Simulation summary

NHNH adsorbed on Mo(111) was studied in rev-vdW-DF2, where its shortest N–Mo bond length between adsorbate and surface equals 2.13 angstrom, its d(N–H) in the adsorbate equals 1.03 angstrom and its d_N–N of the adsorbed species equals 1.42 angstrom.